monoclinic Pd5Se (C2/m), (100) facet, thickness t = 15.4 Å; DFT-PBEsol; work function: 5.00 eV
monoclinic Zr2TiS4Se2 (Cm); DFT (LDA) (remark: doubtful: the gap is so narrow that the bands may be inverted); mean electron mass: 0.67 electron masses
Ca2PbBr6, neutral V_Ca center in a sheet, supercell of 27 atoms; DFT (LDA); ionization potential: 7.12 eV
monoclinic Nb6Mo (C2/m), (100) facet, thickness t = 15.3 Å; DFT-HSE06; computed band gap: 0.00 eV